First-principles data

compound  space group  case  theory  remark  result  expt.
intermetallic CoPd  P4/mmm  double counting: fixed, kelvin: 600  PBEsol+DMFT at 600 K with a fixed double counting  -  magnetic-ion share of the DMFT DOS at the gap edge where that share is smaller (0 if gapless or if a wide band sets the gap) 0.00 %; site-averaged persistent magnetic moment μ_Co in DMFT 1.80 Bohr magnetons  -
GeW2O7  P21  -  r²SCAN+U+rVV10  -  largest local moment 0.89 Bohr magnetons; magnetization 0.00 T  -
ordered AgGa₀.₅Al₀.₅O₂  Pc  -  r²SCAN  -  V/N 13.2 Å³ per atom  -
francium sodium bismuth bromide Fr₂NaBiBr₆  Fm3̄m  -  HSEsol  -  magnetic moment per atom 0.00 μ_B/atom  -
SiB₂O₅  I4₁/a  -  HSE  -  calculated direct band gap 7.87 eV  -
CuFeNbO6  P42nm  -  r²SCAN+U  -  ρ 5.41 g/cc; signed distance to the hull of all other phases (positive above) 143 meV atom⁻¹; Fermi-level density of states 0.14 per eV per atom  -
WCo2B  Cmcm  -  r²SCAN  -  B0 340 GPa  -
niobium iron antimonide Nb₁₅Fe₁₆Sb₁₆  P4̄2m  -  r²SCAN  the magnetic order is undecided  largest local moment 1.55 Bohr magnetons; magnetization 0.00 T; magnitude of the spin polarization at the Fermi level 0.00 %; energy advantage of parallel spin alignment over the best alternative arrangement -20 meV per magnetic atom  -
BaLaMnF7  P21  -  r²SCAN+U  -  ρ 5.23 g/cc; signed distance to the hull of all other phases (positive above) 49 meV atom⁻¹  -
beryllium nickel oxide Be₄NiO₅  Pmn2₁  -  r²SCAN  -  formation energy per atom -2.59 eV per atom  -
molybdenum nitride Mo₂N₃  P6₃/mmc  -  r²SCAN  -  formation energy per atom -0.16 eV per atom  -
intermetallic Mn₂Pd  Pmma  -  r²SCAN  -  formation energy per atom -0.35 eV per atom  -
ZrNb2N2  P63/mmc  -  r²SCAN  -  ρ 7.80 g/cc; signed distance to the hull of all other phases (positive above) 127 meV atom⁻¹; cohesive energy per atom 6.91 eV per atom; Fermi-level density of states 0.31 per eV per atom  -
lithium nitride Li₅N  Pmmm  -  r²SCAN  -  V/N 14.6 Å³ per atom  -
lithium tin sulfide Li₂Sn₃S₄  R3̄m  -  HSE06 with spin-orbit coupling  -  HSE06+SOC band gap 0.00 eV  -
Fe2GeSi  P21  -  r²SCAN  -  largest local moment 1.80 Bohr magnetons; magnetization 0.00 T; magnitude of the spin polarization at the Fermi level 0.00 %; energy advantage of parallel spin alignment over the best alternative arrangement -27 meV per magnetic atom  FeSi0.5Ge0.5 (alloy, P213): saturation moment per atom 0.1 μB (polycrystal, spontaneous moment)